AuAg7 in Fm-3m, neutral O interstitial (O_i), cell size N_atoms = 32; mBEEF (remark: doubtful); electronic density of states near the Fermi level (within about 0.4 eV): 0.275 states/eV per atom